Computed values

| compound | system | functional | remark | N↑ − N↓ in the atom's Voronoi cell [electrons] | integrated s spin density inside the atomic PAW sphere [electrons] | p-orbital spin population in the atom's PAW sphere [electrons] | d-projected spin magnetization within the atom's PAW sphere [electrons] |
|---|---|---|---|---|---|---|---|
| c-Si | Pt_Si–O_i center, charge -1, spin 1/2, about Cs symmetry, nucleus: Si with 1 Pt at 2.29 Å and 3 Si at 2.32 to 2.40 Å, 2.29 Å from the atom with the most spin | DFT-HSE06 | sensitive to the k-mesh | 0.025 | -0.002 | -0.004 | 0.008 |